Calculated properties

the coincidence interface of Cu(001) with TiN(001) (matched at 13:9 surface cells, rotated by 33.7°, TiN strained by 1.5% and 1.5%) was studied in PBEsol (remark: not checked against measurements; an idealized interface), where its W$_{cl}$ inside Cu (interfacial Cu layer stays attached) equals 3.00 J/m2. Within HSE06, $\mathrm{F_{i}}$ in ordered Hf$_{0.5}$Zr$_{0.5}$O$_2$ (space group P$\bar{1}$) (atomically ordered alloy) is found to have a F–Zr nearest-neighbour bond length for charge -1 of 2.18 Å. Within r²SCAN, an In atom (bonded to 5 O; 3.60 Å from the defect) at an O vacancy holding two H (charge 0; as two H on metals; the missing O was bonded to 4 In; nearest metals In at 2.1 Å, In at 2.2 Å, In at 2.7 Å, In at 3.0 Å and In at 3.5 Å) in amorphous indium-zinc oxide (2:1 In:Zn) (remark: such values missed their lab check, which had only other elements; a learned potential made the glass; the structure isn't a minimum in HSE06) is found to have a C_Q(¹¹⁵In) of 360 MHz and an electric field gradient asymmetry parameter of 0.46. 4H-SiC (P63mc) with In on 2.78% of the C sites (1.3×10²¹ cm⁻³) (periodic array of neutral dopants, site beside 4 Si (hexagonal), at the undoped r2SCAN lattice, site symmetry 3m, no spin-orbit coupling) was studied in HSE06 on r2SCAN geometries (remark: not checked against measurements; another form is close in energy, and other methods may prefer it), where its band velocity relative to the undoped band's (corrected for the array's band folding, valence band, at the level that one hole per dopant would reach) equals 0.91, its spectral weight kept by the valence band after unfolding, at the nominal E$_F$ for one hole per dopant equals 77 %, its share of the band on In (valence band, at the level that one hole per dopant would reach) equals 0.4 % and its share of the band on the replaced atom before doping (valence band, at the level that one hole per dopant would reach) equals 2.1 %. Within r2SCAN with semicore states, a Ga atom (bonded to 4 O at 1.83 to 1.88 Å) in low-density amorphous InGaZnO$_4$ (5.53 g/cm³) (pristine, quenched model 4) (remark: such values missed their lab check; a learned potential made the glass) is found to have a nuclear quadrupole coupling constant C_Q of ⁷¹Ga of 11.3 MHz. a 6-atom Mo cluster on Ru(0001) (lowest form found, unreacted with the surface) was studied in r2SCAN+rVV10 (remark: this method missed its lab check), where its energy gain per atom on clustering of isolated adatoms (positive if clustering is favorable) equals 0.09 eV, its energy cost of splitting off one atom as an isolated adatom equals 0.27 eV, its E$_{form}$ per atom (vs. bulk metal) equals 0.85 eV, its per-atom atomisation energy of the adsorbed cluster into gas-phase atoms, leaving the clean slab equals 5.14 eV, its energy cost of dividing into two surface-bound clusters with 4 and 2 atoms equals 0.77 eV and its energy cost of dividing into two surface-bound clusters with 3 and 3 atoms equals 0.64 eV. zinc blende Ga0.75Sc0.25N with Gd on 8.33% of the cation sites (stress-free, one quasi-random Ga32Sc12Gd4N48 cell) was studied in LDA (remark: not checked against measurements), where its energy referenced to the wurtzite polymorph equals 63.2 meV per formula unit. Within transition-state theory on r2SCAN+rVV10, WCl5 adsorbed on a full inhibitor layer of bis(dimethylamino)dimethylsilane (bound by SiMe2(NMe2)2 + H* → SiC4H12N* + C2H7N; 1.8 per nm²), less one molecule per cell, on amorphous Al$_2$O$_3$ with 7.2 OH/nm² (1.11 nm² supercell) (remark: not checked against measurements; one patch of a glass that a learned potential made; the slab has a lower form; with estimated vibrations) is found to have an activation energy for molecular desorption from the Arrhenius equation at 400 °C of 1.77 eV, a lg(A/s⁻¹) for desorption of the undissociated molecule, T = 400 °C of 18.1, a log10(k$_{des}$/s⁻¹) for molecular desorption at 250 °C of 1.0, a log10(k$_{des}$/s⁻¹) for molecular desorption at 400 °C of 4.8 and a log10(k$_{des}$/s⁻¹) for molecular desorption at 550 °C of 7.2. Within CCSD(T)//ωB97X-D3(BJ), the gas-phase dissociation SeHEt → SeH + C2H5 (remark: not checked against measurements) is found to have a BDE(0 K) of 2.62 eV. The band of the scissor of NH2 bonded to two Si (one mode per cell) at the reacting site after the step N-MoF5* + N2H4 → N-MoF4(NHNH2)* + HF (earlier: MoF6 binds at N-H and loses F as HF; one surface proton had also moved) on β-phase Si$_3$N$_4$ (0001) surface with areal densities of 6.0 NH$_2$/nm² and 6.0 NH/nm² (cell area 1.5 nm²) was studied in PBEsol (remark: not checked against measurements; the product may have lower forms), where its integrated IR absorption intensity per cell, polarised along the surface normal equals 14 km/mol. Within PBEsol, the $\mathrm{B_{Si}}$-$\mathrm{V_{Si}}$ associate in diamond cubic silicon (space group Fd$\bar{3}$m) (most stable configuration on the diffusion path) (remark: a rival form or path lies close; the same calculation in r2SCAN missed its lab check) is found to have a P$_{min}$ (q = 0), lowest principal value of the elastic dipole tensor P$_{ij}$ (P > 0 for expansion) of -26.1 eV, a median of the three elastic dipole tensor eigenvalues for the defect with charge 0 (positive when the crystal tends to expand) of -13.3 eV and a highest principal component of the elastic dipole tensor, P$_{max}$ (charge state 0, positive for expansion of the host) of -7.8 eV. the gas-phase dissociative electron attachment e⁻ + SiHFCl2 → SiHFCl⁻ + Cl was studied in PBE0-D3(BJ)//ωB97X-D3(BJ) (remark: not checked against measurements), where its thermodynamic threshold (T = 0 K) equals 2.81 eV.